First-principles data

Task: estimate the r²SCAN+rVV10//rev-vdW-DF2 result for the reaction Mo(CH3NCH2)(N(CH3)2)3* → Mo(N(CH3)2)3* + CH3NCH2* on Mo(321) (remark: this method puts whole depositions too far uphill).
Answer: surface reaction energy ΔE, each adsorbate in its own cell -1.95 eV

Q: What does r²SCAN+rVV10 give for the reaction O-SiHCl2* + H → O-SiHCl* + HCl (ligand's removal by a hydrogen atom; following O-H* + SiHCl3 → O-SiHCl2* + HCl; the grafted Si is bonded to one O of the surface) on α-cristobalite SiO2(101) with 4.9 single silanols per nm² (1.63 nm² cell) (remark: not checked against measurements)?
A: The reaction energy from separated reactants to separated products is 0.34 eV, the reaction energy ΔE from non-interacting reactants to adsorbed products, desorption not included is -0.03 eV and the desorption energy of the gas-phase product is 0.37 eV.

Task: estimate the RPBE//rev-vdW-DF2 result for loss of the cyclic CH₂CHCHCHCHCH ligand from adsorbed Rh(cyclo-CH₂CHCHCHCHCH) to the Rh(211) surface, leaving Rh* (remark: this method puts whole depositions too far uphill).
Answer: surface reaction energy ΔE, each adsorbate in its own cell 0.08 eV

Q: What does rev-vdW-DF2 give for the elementary step cyclo[C(C(CH₂)₂)CCHC(CH₃)CHCH]* + O* -> cyclo[C(C(CH)(CH₂))CCHC(CH₃)CHCH]* + OH* on the Ru(101̄5) surface (remark: not checked against measurements)?
A: The surface reaction energy ΔE, each adsorbate in its own cell is 0.02 eV.

Q: What does r²SCAN+rVV10 give for the etch step *CuF + *F → CuF2(g) (the Cu is an adatom, and takes F from the terrace) on Cu(111) + 4.6 F nm⁻² (terrace) (0.88 nm² surface cell) (remark: not checked against measurements)?
A: The E_rxn to the adsorbed product state is -0.42 eV.

Q: What does optB88-vdW//r²SCAN+rVV10 give for the reaction Ru(tmm)(CO)3 → Ru(tmm)(CO)2* + CO (Ru(tmm)(CO)3 = tricarbonyl(trimethylenemethane)ruthenium) at a full inhibitor layer of benzoic acid (bound by PhCOOH + NH2* → C7H5O2* + NH3; 4.3 per nm²), less one molecule per cell, on a-Si₃N₄ slab terminated by NH₂ (4.3 nm⁻²) and NH (4.3 nm⁻²) (1.16 nm² supercell) (remark: not checked against measurements; its edge-sharing tetrahedra may be unusually reactive; one patch of a glass that a learned potential made; the slab has a lower form)?
A: The ΔE, separated reactants → adsorbed products is 1.44 eV and the reaction energy from the separated reactants to the separated products is 1.67 eV.

Task: estimate the optB88-vdW//rev-vdW-DF2 result for the reaction Ti(N(CH3)2)(NH2)* → Ti(HN(CH3)2)(NH)* on N/Ti-terminated TiN(100) (remark: this method puts whole depositions too far uphill).
Answer: surface reaction energy ΔE, each adsorbate in its own cell 1.23 eV

Q: What does r²SCAN+rVV10//rev-vdW-DF2 give for the splitting of an AlO adsorbate into aluminum and oxygen adatoms on the RuAl(100) face terminated by its aluminum layer (remark: this method puts whole depositions too far uphill)?
A: The surface reaction energy ΔE, each adsorbate in its own cell is 0.97 eV.